Q: What does r2SCAN give for AgCdInF$_{6}$ in P4$_{2}$nm, no. 102?
A: The m$_{e}$* in the ab plane is 0.48 m0 and the electron m* (∥ c) is 0.45 m0.

Q: What does r²SCAN+rVV10 give for Ag2AlAsSe4 in I-4?
A: The m$_{e}$* in the ab plane is 0.48 m0 and the electron m* (∥ c) is 2.8 m0.

Q: What does r²SCAN+rVV10 give for K$_{2}$TeBr$_{2}$Cl$_{4}$ in I4/m, no. 87?
A: The m$_{e}$* in the ab plane is 1.2 m0 and the electron m* (∥ c) is 0.57 m0.

Task: estimate the r2SCAN result for LaF$_{3}$ (lanthanum fluoride) in P6$_{3}$/mmc, no. 194.
Answer: m$_{e}$* in the ab plane 32 m0

Q: What does r²SCAN+rVV10 give for K$_{3}$PmBi$_{2}$Se$_{6}$ in C2/m, no. 12?
A: The conduction-band effective mass along a is 0.40 m0, the effective electron mass in the b direction is 0.41 m0 and the effective mass of electrons along the ab-plane normal is 6.4 m0.

Task: estimate the r²SCAN+rVV10 result for CsAg$_{2}$Br$_{3}$ in Cmcm, no. 63.
Answer: effective electron mass in the b direction 0.33 m0, conduction-band effective mass along a 0.36 m0 and electron m* (∥ c) 0.40 m0

Q: What does r2SCAN give for AgPtO$_{2}$ in P2/m, no. 10?
A: The effective electron mass in the b direction is 0.40 m0, the electron effective mass at 14° from the normal to the bc plane is 0.55 m0 and the effective electron mass at 14° to the c direction is 2.4 m0.

Task: estimate the r2SCAN result for K$_{3}$LuGe$_{2}$O$_{7}$ in P6$_{3}$/mmc, no. 194.
Answer: m$_{e}$* in the ab plane 0.54 m0 and electron m* (∥ c) 0.46 m0

Q: What does r2SCAN give for Li2CeCu2S4 in C2/m, No. 12?
A: The effective electron mass in the b direction is 8.6 m0.

Q: What does r2SCAN give for SrCu$_{2}$GeS$_{4}$ in C2, no. 5?
A: The electron effective mass at 15° from the normal to the ab plane is 0.44 m0, the effective electron mass in the b direction is 0.48 m0 and the electron effective mass along a direction 15° from [100] is 0.66 m0.

Task: estimate the r²SCAN+rVV10 result for ScPu2Br6 in C2/m.
Answer: effective electron mass in the b direction 4.7 m0 and electron mass 26° off the [101] direction 14 m0

Q: What does r2SCAN give for Li3SbSe3 in R3c?
A: The m$_{e}$* in the ab plane is 0.51 m0 and the electron m* (∥ c) is 0.83 m0.

Q: What does r2SCAN give for theta-alumina?
A: The effective electron mass at 36° to the c direction is 0.39 m0, the effective electron mass in the b direction is 0.40 m0 and the electron effective mass at 36° from the normal to the bc plane is 0.41 m0.

Q: What does r²SCAN+U+rVV10 give for Rb$_{3}$CrCl$_{6}$ in R-3c, no. 167?
A: The m$_{e}$* in the ab plane is 9.4 m0 and the electron m* (∥ c) is 12 m0.

Q: What does r²SCAN+rVV10 give for Ba$_{2}$ZnS$_{3}$ in Pnma, no. 62?
A: The effective electron mass in the b direction is 0.30 m0, the conduction-band effective mass along a is 0.58 m0 and the electron m* (∥ c) is 0.85 m0.

Task: estimate the r2SCAN result for KLiSiAs$_{2}$ in C2/m, no. 12.
Answer: effective electron mass in the b direction 0.087 m0, effective electron mass at 7° to the c direction 0.41 m0 and electron effective mass at 7° from the normal to the bc plane 0.99 m0

Q: What does r2SCAN give for Ca$_{3}$MoO$_{6}$ in R-3, no. 148?
A: The m$_{e}$* in the ab plane is 2.3 m0 and the electron m* (∥ c) is 2.9 m0.

Q: What does r²SCAN+rVV10 give for Na3YPu2Te6 in C2/m?
A: The effective electron mass in the b direction is 20 m0 and the electron effective mass along a direction 17° from [100] is 28 m0.

Task: estimate the r2SCAN result for Cs2Bi2Ga2O7 in P-3m1.
Answer: m$_{e}$* in the ab plane 0.70 m0 and electron m* (∥ c) 1.8 m0

Q: What does r²SCAN+U give for KCrO$_{2}$ (potassium chromite) in P6$_{3}$/mmc, no. 194?
A: The m$_{e}$* in the ab plane is 2.4 m0 and the electron m* (∥ c) is 5.5 m0.

Q: What does r2SCAN give for K$_{2}$NpW$_{3}$O$_{12}$ in R-3m, no. 166?
A: The m$_{e}$* in the ab plane is 1.6 m0 and the electron m* (∥ c) is 1.1 m0.

Q: What does r²SCAN+U give for Ag3UI2Cl6 in C2/m?
A: The effective electron mass in the b direction is 7.3 m0 and the electron effective mass at 25° from the normal to the ab plane is 36 m0.

Q: What does r²SCAN+rVV10 give for ZnBr$_{2}$·2H$_{2}$O in Immm, no. 71?
A: The conduction-band effective mass along a is 0.36 m0, the effective electron mass in the b direction is 0.38 m0 and the electron m* (∥ c) is 0.39 m0.

Task: estimate the r2SCAN result for CuPtWO6 in Pc.
Answer: effective electron mass at 20° to the c direction 2.0 m0, effective electron mass in the b direction 3.9 m0 and electron effective mass at 20° from the normal to the bc plane 6.7 m0